Simulation summary

Task: estimate the r²SCAN result for InSb2O4Cl (P4/mmm).
Answer: field gradient Vzz (In) -1.67 ×10²¹ V/m², field gradient's asymmetry (In) 0.00, quadrupole coupling size (In) 31.1 MHz, highest NQR line (In) 5.18 MHz, field gradient Vzz (Sb) -20.4 ×10²¹ V/m² and field gradient's asymmetry (Sb) 0.00